Computed values

* Na2GeS3 [Cmc2_1]: r²SCAN crystallographic density Dx 2.38 g cm⁻³, energy relative to competing phases 24 meV/atom, cohesion energy 3.46 eV/atom; vs experiment: Na2GeS3 (monoclinic, P21/c): density 2.51 g/cm³
* Sc2V3Sb4 [P2_1/m]: r2SCAN+rVV10 crystallographic density Dx 6.28 g cm⁻³, energy relative to competing phases 56 meV/atom, cohesion energy 4.43 eV/atom, electronic DOS g(EF) 0.16 per eV per atom
* BeCrN2 [R3m]: GGA-PBEsol crystallographic density Dx 4.93 g cm⁻³, energy relative to competing phases 13 meV/atom
* Li3Co3Ga4 [P-3]: r²SCAN crystallographic density Dx 5.19 g cm⁻³, energy relative to competing phases 98 meV/atom, cohesion energy 3.19 eV/atom, electronic DOS g(EF) 0.29 per eV per atom
* SrNbVO6 [P2_12_12]: r²SCAN crystallographic density Dx 4.38 g cm⁻³, energy relative to competing phases 1 meV/atom, cohesion energy 6.31 eV/atom
* Tm2S3 (thulium(III) sulfide) [P-62m]: r²SCAN crystallographic density Dx 4.96 g cm⁻³, energy relative to competing phases 168 meV/atom; vs experiment: Tm2S3 (Ho2S3 type, P21/m): density 6.27 g/cm³
* YMn3AlB [Amm2]: r²SCAN crystallographic density Dx 5.33 g cm⁻³, energy relative to competing phases 44 meV/atom, cohesion energy 4.24 eV/atom, electronic DOS g(EF) 0.22 per eV per atom
* inverse spinel nickel cobaltite [Imma]: r2SCAN+U crystallographic density Dx 5.91 g cm⁻³; vs experiment: NiCo2O4 (spinel, Fd-3m): density 6.015 g/cm³ (X-ray density)